Calculated properties

compound & system & method & remark & result \\
\hline
elementary step SiH₃N(CH₃)₂* → SiH₂N(CH₃)₂* + H* on tetragonal MoSi₂(112) (Si termination) with N(CH₃)₂ pre-adsorbed at 4.0 per nm² & 1.24 nm² cell & RPBE//rev-vdW-DF2 & the surface itself rearranges; the reactant is unbound in this method, so this means little & activation barrier relative to the adsorbed reactant 2.27 eV \\
C₂H₅* dissociation into CH₃CH* and H* on Al-terminated Al₃Ti(110) with 10.7 preadsorbed C atoms per nm² & 1.4 nm² cell & optB88-vdW//rev-vdW-DF2 & the same calculation in rev-vdW-DF2 missed its lab check on clean surfaces' barriers; the surface itself rearranges; the layer rearranges into a lower form than its reference; the layer has a lower arrangement that the search missed; the barrier may be too high, as the path starts above the reactants' lowest state; counts from the reactant's rearranged layer; the top may be too high, as its layer is in a higher form than the reactant's; may include a further rebuilding of the surface & activation barrier relative to the adsorbed reactant 1.84 eV \\
SiFI₃(ads) → SiI₃(ads) + F(ads) on HfSi(210) (Si termination, b < c < a setting) & - & r2SCAN+rVV10//rev-vdW-DF2 & the same calculation in rev-vdW-DF2 missed its lab check; an adsorbate has partly split; it probably has a faster way to split & activation barrier relative to the adsorbed reactant 1.47 eV \\
AlH₂F(ads) → AlH₂(ads) + F(ads) on Al-terminated Ni₂Al₃(101̄1) & - & optB88-vdW//rev-vdW-DF2 & the same calculation in rev-vdW-DF2 missed its lab check & activation barrier relative to the adsorbed reactant 0.43 eV; transition-state energy referenced to the vapor-phase reactant -1.90 eV \\
reaction IrCp(CO)2* → Ir(CO)2* + (Cp)* on Ir(111) precovered with 1.2 (Cp) per nm² & 1.61 nm² cell & rev-vdW-DF2 & this method missed its lab check on clean surfaces' barriers; an adsorbate's ring lies on the surface, and has nearly left its metal & activation barrier relative to the adsorbed reactant 0.51 eV \\
WO₂* → WO* + O* on Si-terminated tetragonal WSi₂(112) with 16.9 preadsorbed Si atoms/nm² & 1.24 nm² cell & optB88-vdW//rev-vdW-DF2 & the same calculation in rev-vdW-DF2 missed its lab check on clean surfaces' barriers; the surface itself rearranges; an adsorbed state may be short-lived; the layer has a lower arrangement that the search missed & activation barrier relative to the adsorbed reactant 0.01 eV \\
the reaction Ni(CH2CHCH2)(Cp)* → Ni(CH2CHCH2)* + (Cp)* on Al/Ni-terminated NiAl(110) precovered with 2.1 CH3CH(CH2)CH3 per nm² & 0.94 nm² cell & optB88-vdW//rev-vdW-DF2 & the same calculation in rev-vdW-DF2 missed its lab check on clean surfaces' barriers; DFT didn't follow the whole path & activation barrier relative to the adsorbed reactant 0.82 eV; transition-state energy referenced to the vapor-phase reactant -0.06 eV \\
reaction Rh(acac)(cod)* → Rh(acac)* + cod* on Rh(111) precovered with 11.4 Al per nm² & 1.57 nm² cell, acac: acetylacetonate, cod: 1,5-cyclooctadiene & RPBE//rev-vdW-DF2 & a bond is so stretched that an adsorbate may be little more than its pieces; the layer has a lower arrangement that the search missed; the barrier may be far too high, as the path may not begin at the reactant's lowest pose; the saddle has no imaginary mode on a rigid slab; the surface itself rearranges; the search may have missed a lower arrangement of the layer & activation barrier relative to the adsorbed reactant 0.75 eV \\
Mo(N(CH₃)₂)2* → Mo(N(CH₃)₂)* + N(CH₃)₂* at the Si-terminated Mo₅Si₃ (110) surface & - & RPBE//rev-vdW-DF2 & - & activation barrier relative to the adsorbed reactant 0.12 eV \\
Mo(CH₂CHCHCH₂)₃* → Mo(CH₂CHCHCH₂)₂(CH₂CHCHCH)* + H* on Mo(110) precovered with 9.1 NH/nm² & 1.75 nm² cell & optB88-vdW//rev-vdW-DF2 & the same calculation in rev-vdW-DF2 missed its lab check on clean surfaces' barriers; an adsorbed state may be short-lived; the layer has a lower arrangement that the search missed; the barrier may be too low, as DFT didn't follow the whole path & activation barrier relative to the adsorbed reactant 0.99 eV \\
reaction Ru(CH2CHCHCH2)(PhEt)* → Ru(PhEt)* + CH2CHCHCH2* on Ru(10-15) precovered with 1.2 PhEt per nm² & 1.69 nm² cell, PhEt: ethylbenzene & r2SCAN+rVV10//rev-vdW-DF2 & the same calculation in rev-vdW-DF2 missed its lab check on clean surfaces' barriers; an adsorbate's ring lies on the surface, and has nearly left its metal; the barrier may be too high, as the path starts above the reactants' lowest state; the saddle has no imaginary mode on a rigid slab & activation barrier relative to the adsorbed reactant 0.79 eV \\
reaction Zr(MeCp)2* → Zr(cyclo[C(CH2)CHCHCHCH])(MeCp)* + H* on Al-terminated D023-ZrAl3(110) & - & r2SCAN+rVV10//rev-vdW-DF2 & the same calculation in rev-vdW-DF2 missed its lab check & activation barrier relative to the adsorbed reactant 1.38 eV \\